Computed values

DFT-r2SCAN run on monoclinic Ba4Ag2O [No. 11], (010) surface plane, 11.7 Å film finished: surface energy = 0.38 J/m2